indium gallium aluminum nitride (InGaAlN3) in Pmm2 was studied in PBEsol, where its bulk modulus K equals 172 GPa.

Within r2SCAN, intermetallic PtPd in I4_1/amd is found to have an e-ph resistivity at room temperature (I ∥ ab) of 14.43 μΩ-cm, a phonon contribution to the c-axis resistivity at room temperature of 21.45 μΩ-cm, an electron-phonon coupling strength λ of 0.533 and an electron mean free path at room temperature of 4.694 nm.

Within PBEsol, intermetallic Mg2La2Pd in I4/mmm (under biaxial strain of +3% in the (001) plane) is found to have a volume of 26.8 Å³ per atom.

GaSeF in R3m (under 6 GPa) was studied in r2SCAN+D3(BJ), where its volume equals 18.6 Å³ per atom.

Within r2SCAN, intermetallic TiTaRu4Al2 in P4/mmm is found to have a lattice parameter a of 4.314 angstrom, a lattice parameter c of 6.100 angstrom, a D_calc of 10.05 g/cm3 and an average nearest-neighbor distance of 2.638 angstrom.

Within PBEsol, palladium (Pd) in Fm-3m (under biaxial strain of +1.6% in the (110) plane) is found to have an electron-phonon coupling strength λ of 0.348 and an electron mean free path at room temperature of 7.395 nm.

Within PET-OMat-S (machine-learned potential), intermetallic Mn2CoZn in P4mm (under biaxial strain of +1.5% in the (100) plane) is found to have a volume of 12.1 Å³ per atom.

Within HSE06+D3(BJ), HfTeSe in C2/m (under 2 GPa) is found to have a density of states within about 0.2 eV of the Fermi energy of 0.067 states/eV per atom.